First-principles data

* PdCoO2 on InAs(001): r2SCAN with HSE06 band edges (remark: this method failed a lab check: a barrier's change between two contacts on one III–V crystal; this method failed a lab check: a barrier's change between two nitrides or other such compounds on Si or Ge) ΦBn -0.654 eV, ΦBp 0.903 eV
* GeTe (11-20) [R3m] covered by Ga (111) [Cmce]: r2SCAN+rVV10 with HSE06 band edges (remark: this method failed a lab check: a barrier's change between two metals on one substrate) ΦBn 0.508 eV
* MgCO3 (10−14)–Re (0001) interface: r2SCAN+rVV10 with HSE06 band edges ΦBn 2.55 eV
* WSe2 monolayer/Ni (100) interface: r2SCAN+rVV10 with HSE06 band edges (remark: this method failed a lab check: a barrier's change between two contacts, against spectra) ΦBn 0.846 eV, ΦBp 0.903 eV
* polar orthorhombic hafnia-type ZrO2 (100)–Mo (110) interface: r2SCAN+rVV10 with HSE06 band edges ΦBn 1.22 eV
* CaF2 (111)–Ir (001) interface: r2SCAN+rVV10 with HSE06 band edges ΦBn 4.76 eV
* NaCl (110) [Fm-3m] covered by FeCo (110) [Pm-3m], fit 2: r2SCAN+rVV10 with HSE06 band edges (remark: this method failed a lab check: a barrier's change between two metals on one substrate) ΦBn 2.15 eV, ΦBp 4.54 eV
* Au/CdSe (0001) Schottky junction: r2SCAN with HSE06 band edges (remark: this method failed a lab check: a barrier's change between two contacts on one III–V crystal; this method failed a lab check: a barrier's change between two nitrides or other such compounds on Si or Ge) ΦBn 0.569 eV, ΦBp 0.846 eV; vs expt.: Au on CdSe: Schottky barrier for electrons = 0.49 eV (300 K, vacuum cleaved, photoresponse)
* BN (110) [F-43m] covered by Pt (100) [Fm-3m]: r2SCAN+rVV10 with HSE06 band edges (remark: this method failed a lab check: a barrier's change between two metals on one substrate) ΦBn 3.28 eV, ΦBp 2.51 eV
* Fm-3m Pt(111) on Pmc21 AlInN2(010) [wurtzite (10-10)]: r2SCAN+rVV10 with HSE06 band edges (remark: this method failed a lab check: a barrier's change between two metals on one substrate) ΦBn 1.08 eV, ΦBp 1.43 eV
* Sr-terminated SrHfO3 (010)–Pd (111) interface: r2SCAN+rVV10 with HSE06 band edges ΦBn 3.14 eV
* AlSb (110) [F-43m] covered by Mo3B2 (201) [P4/mbm]: r2SCAN+rVV10 with HSE06 band edges (remark: this method failed a lab check: a barrier's change between two metals on one substrate) ΦBn 0.960 eV, ΦBp 0.594 eV
* I4/m Hf5Te4(110) on Cm B4C(010): r2SCAN+rVV10 with HSE06 band edges (remark: this method failed a lab check: a barrier's change between two metals on one substrate) ΦBn 1.91 eV, ΦBp 1.88 eV
* BaSnO3 (110) [Pm-3m] covered by MgCu2 (110) [Fd-3m], fit 4: r2SCAN+rVV10 with HSE06 band edges (remark: this method failed a lab check: a barrier's change between two metals on one substrate) ΦBn -0.367 eV, ΦBp 2.95 eV
* Ag2SeO4 (001) [Fddd] covered by Al (111) [Fm-3m]: r2SCAN+rVV10 with HSE06 band edges (remark: this method failed a lab check: a barrier's change between two metals on one substrate) ΦBn 0.658 eV, ΦBp 1.38 eV
* ZnAl2O4 (100) [Fd-3m] covered by TmMg (100) [Pm-3m]: r2SCAN+rVV10 with HSE06 band edges (remark: this method failed a lab check: a barrier's change between two metals on one substrate; 4f levels left out) ΦBn 1.87 eV, ΦBp 4.17 eV
* LaGaO3 (110) [Pnma] covered by Pt (111) [Fm-3m]: r2SCAN+rVV10 with HSE06 band edges (remark: this method failed a lab check: a barrier's change between two metals on one substrate) ΦBn 2.78 eV, ΦBp 2.72 eV
* V3Ge/Ge (001) Schottky junction: r2SCAN with HSE06 band edges ΦBn 0.578 eV, ΦBp 0.0748 eV
* I4/mmm TiH2(101) on Pmc21 AlGaN2(100) [wurtzite (11-20)], fit 4: r2SCAN+rVV10 with HSE06 band edges (remark: this method failed a lab check: a barrier's change between two metals on one substrate) ΦBn 1.89 eV, ΦBp 2.50 eV
* NaCl (100) [Fm-3m] covered by YSi (001) [Cmcm], fit 2: r2SCAN+rVV10 with HSE06 band edges (remark: this method failed a lab check: a barrier's change between two metals on one substrate) ΦBn 1.21 eV, ΦBp 5.47 eV
* MgO (100) [Fm-3m] covered by CoPt (001) [P4/mmm]: r2SCAN+rVV10 with HSE06 band edges (remark: this method failed a lab check: a barrier's change between two metals on one substrate) ΦBn 4.20 eV, ΦBp 2.50 eV
* AlN (11-20) [P6_3mc] covered by ZrRh3 (111) [Pm-3m]: r2SCAN+rVV10 with HSE06 band edges (remark: this method failed a lab check: a barrier's change between two metals on one substrate) ΦBn 3.07 eV, ΦBp 2.57 eV
* Fm-3m Al(110) on Fd-3m ZnGa2O4(110), fit 3: r2SCAN+rVV10 with HSE06 band edges (remark: this method failed a lab check: a barrier's change between two metals on one substrate) ΦBn -0.0945 eV, ΦBp 4.51 eV
* V3Si/InAlAs2 (001) Schottky junction: r2SCAN with HSE06 band edges (remark: this method failed a lab check: a barrier's change between two contacts on one III–V crystal; this method failed a lab check: a barrier's change between two nitrides or other such compounds on Si or Ge) ΦBn 0.677 eV, ΦBp 0.683 eV
* Im-3m W(100) on P42/nmc HfO2(001): r2SCAN+rVV10 with HSE06 band edges (remark: this method failed a lab check: a barrier's change between two metals on one substrate) ΦBn 1.78 eV, ΦBp 4.52 eV
* AlN (0001)A [P6_3mc] covered by Ho (0001) [P6_3/mmc]: r2SCAN+rVV10 with HSE06 band edges (remark: this method failed a lab check: a barrier's change between two metals on one substrate; 4f levels left out) ΦBn 2.90 eV, ΦBp 2.74 eV
* Sc2Si2O7 (111)–Ir (001) interface: r2SCAN+rVV10 with HSE06 band edges ΦBn 2.70 eV
* CaF2 (111) [Fm-3m] covered by BaAg5 (0001) [P6/mmm]: r2SCAN+rVV10 with HSE06 band edges (remark: this method failed a lab check: a barrier's change between two metals on one substrate) ΦBn 2.39 eV, ΦBp 7.10 eV
* ZnCl2 (010) [Pna2_1] covered by AcH2 (110) [Fm-3m]: r2SCAN+rVV10 with HSE06 band edges (remark: this method failed a lab check: a barrier's change between two metals on one substrate) ΦBn 0.324 eV, ΦBp 5.24 eV
* NaF (100) [Fm-3m] covered by Au (100) [Fm-3m]: r2SCAN+rVV10 with HSE06 band edges (remark: this method failed a lab check: a barrier's change between two metals on one substrate) ΦBn 4.96 eV, ΦBp 3.88 eV
* AlGaN2 (100) [Pmc2_1] [wurtzite (11-20)] covered by TiAl (101) [P4/mmm]: r2SCAN+rVV10 with HSE06 band edges (remark: this method failed a lab check: a barrier's change between two metals on one substrate) ΦBn 1.75 eV, ΦBp 2.63 eV
* Ca3VN3 (010) [Cmcm] covered by Pt (111) [Fm-3m]: r2SCAN+rVV10 with HSE06 band edges (remark: this method failed a lab check: a barrier's change between two metals on one substrate) ΦBn 1.30 eV, ΦBp 0.610 eV